Calculated properties

## CH<sub>2</sub>CHCHCCH<sub>2</sub> adsorbed on Al/Cu-terminated η2-CuAl(001) (axes b < c < a)
detailed balance with unit sticking on optB88-vdW//rev-vdW-DF2 results
remark: the same calculation in rev-vdW-DF2 missed its lab check on binding energies
log₁₀ of the desorption rate coefficient in s⁻¹ at 200 °C: -8.7
log₁₀ of the desorption rate coefficient in s⁻¹ at 300 °C: -3.8
log₁₀ of the desorption rate coefficient in s⁻¹ at 400 °C: -0.4